Simulation summary

Formula; Symmetry; Case; Method; Theoretical smallest valence-to-conduction band gap at the same k-point [eV]
monoclinic TeSe₃O₁₂; #3; -; BLYP; 1.146
InAl2P2Sb; Imm2; on the lattice of InAl2P2As; hybrid DFT (HSE06); 0.690
CsK2P; Fm-3m; -; DFT (r2SCAN); 1.813
trigonal RbIrS₂; #164; constrained to the KIrS₂ lattice; hybrid DFT (HSE06); 2.617
triclinic SrScF₅; #2; -; evGW0@PBEsol; 11.12
antifluorite Na2S; Fm-3m; -; GW (G0W0@PBE); 4.306
rhombohedral Ga₂Al₅P₄As₃; #160; -; TASK; 2.398
K2SeS; P63mc; +1.5% biaxial strain in the (0001) plane; hybrid DFT (HSE06); 2.191